hexagonal ZrFeAs (P-62m), compare: mixture
functional: LDA
volume V calculated within the local density approximation (LDA): 14.41 A^3/atom
LDA-calculated formation enthalpy ΔHf at 0 K: -0.818 eV per atom
maximum local magnetic moment (LDA): 0.00 μB

TcPd9CAs (Pmmm)
functional: r2SCAN
magnetic moment: 0.00 Bohr magnetons per atom

orthorhombic Sc3Pd (Pnma)
functional: r2SCAN
E_compound − E_competing phases: 35 meV per atom
D(EF): 1.18 per eV per atom

hexagonal AcRh6GaGe3 (P-6m2)
functional: r2SCAN
density: 10.64 g/cm^3
E_compound − E_competing phases: 26 meV per atom
cohesive energy per atom: 5.32 eV per atom
D(EF): 0.39 per eV per atom

tetragonal NdRh2Ge2(103) (I4/mmm)
functional: learned potential, on a structure that it relaxed and DFT didn't
MLIP adsorption energy E_ads of C at the MLIP-relaxed geometry: 3.04 eV
E_ads(CH3) from MLIP relaxation: 0.54 eV
MLP-predicted Ead of C minus that of CH3 on the MLP-relaxed structure: 2.50 eV

hexagonal LiBaAs (P-6m2)
functional: r2SCAN+rVV10
magnetic moment: 0.00 Bohr magnetons per atom

rhombohedral Cs2AgSbCl6 (R-3m)
functional: HSE06
calculated VBM–CBM gap: 2.80 eV

hexagonal ZrIrSn (P-62m)
functional: r2SCAN
density: 11.55 g/cm^3
E_compound − E_competing phases: 18 meV per atom
cohesive energy per atom: 6.17 eV per atom
D(EF): 0.15 per eV per atom

orthorhombic VCrB4 (Immm)
functional: r2SCAN
remark: the magnetic order is undecided
magnetic moment: 0.00 Bohr magnetons per atom

triclinic LiSbClF5 (P1)
functional: r2SCAN+rVV10
remark: or more
largest principal effective mass of holes: 50 m_0

orthorhombic La4Ni2CdSn (Pmc2_1)
functional: r2SCAN
formation energy from the elements: -0.48 eV per atom

AgAlTe2 (I-42d)
functional: r2SCAN+rVV10
density: 5.35 g/cm^3
E_compound − E_competing phases: -32 meV per atom
cohesive energy per atom: 3.38 eV per atom

Ru(0001)-supported Rh3Pd overlayer (strain −0.8%)
functional: RPBE
d-band centre position Ed: -1.82 eV
minimum exchange energy with the second layer: 0.55 eV
deviation of OH above the scaling line: -0.06 eV

rhombohedral TiSnF6 (R-3)
functional: r2SCAN+rVV10
density: 3.96 g/cm^3
E_compound − E_competing phases: 40 meV per atom
cohesive energy per atom: 4.91 eV per atom

boron-doped diamond (C) with [B] = 10^20.4 cm⁻³ grown at 1700 °C
functional: VASP (PBEsol)
log₁₀ of the hole density in cm⁻³: 20.40
thermodynamic supersaturation: 0.0636 eV

GaAs doped to 10^20.1 cm⁻³ with mercury and grown at 900 °C with the anion chemical potential a fraction 0.75 of the way from the anion-poor to the anion-rich limit
functional: VASP (PBEsol)
remark: in holes, at the solubility limit
doping limit in cm⁻³ (log10): 19.37

CuScO2 with 10^19.7 calcium dopant atoms per cubic centimetre, synthesized at 1000 °C with the anion share set to 0.8 and the copper share to 0.5
functional: HSE06 defect energies in mass-action equilibrium
log₁₀ of the hole density in cm⁻³: 18.74

orthorhombic Ba2Si (Pnma)
functional: r2SCAN+rVV10
magnetic moment: 0.00 Bohr magnetons per atom

cubic MnGa4 (Im-3m)
functional: r2SCAN
density: 6.42 g/cm^3
E_compound − E_competing phases: -36 meV per atom
cohesive energy per atom: 3.06 eV per atom
D(EF): 0.22 per eV per atom

β-Li3N, ion: Li, by: vacancy
functional: the learned potential PET-MAD (on structures that it relaxed and DFT didn't)
lithium vacancy migration energy Em (machine-learning interatomic potential): 0.11 eV
Li vacancy migration barrier for 3D diffusion (machine-learning potential): 0.11 eV

cubic Laves phase ZrW2(111)
functional: PBE
WF: 3.10 eV

trigonal KSn2F5 (P3)
functional: r2SCAN
V/N: 18.5 A^3/atom

PdAl (P213)
functional: r2SCAN
density: 7.70 g/cm^3
E_compound − E_competing phases: -92 meV per atom
cohesive energy per atom: 4.77 eV per atom
D(EF): 0.25 per eV per atom
lab value: PdAl (rhombohedral, R-3): density = 7.75 g/cm³ (298 K, X-ray density, X-ray diffraction)

Si: silicon with 1 As and 2 C added, and 2 Si removed, structure 5c11dc
functional: our DFT code (PBEsol)
energy referenced to the starting point: -0.21 eV

orthorhombic CaRhGe (Pnma)
functional: PBEsol
density: 6.46 g/cm^3
D(EF): 0.49 per eV per atom

trigonal LiAl3Ti2O9 (P3)
functional: r2SCAN
V/N: 9.2 A^3/atom

PtIn (Pnma)
functional: r2SCAN
V/N: 18.6 A^3/atom

cubic PrPdCu4 (F-43m)
functional: BEEF-vdW
density: 8.64 g/cm^3
D(EF): 0.70 per eV per atom

tetragonal ZnBeTe2 (P-4m2)
functional: r2SCAN
magnetic moment: 0.00 Bohr magnetons per atom

MoS2: monolayer MoS2 with 2 O and 2 H added, and 2 S removed, structure 6eaf90
functional: r2SCAN
energy referenced to the starting point: -3.71 eV

GaP on Si at +1% strain, anion first
functional: our DFT code (r2SCAN)
remark: positive if it keeps its carrier in the second material
valence band offset: 0.101 eV
ΔEc: 0.984 eV

TiN/HfO2/SiO2 (t_HfO2 = 2.1 nm, t_SiO2 = 0.5 nm, 1 Ta at cap plane, 3 N at O plane, 4 Hf at contact plane)
functional: VASP (PBE)
gate-source threshold voltage: -0.279 V
log10 of the gate leakage J_leak: -1.54 A/cm²
channel carrier density ns: 18.2 10¹²/cm²
EWF: 3.92 eV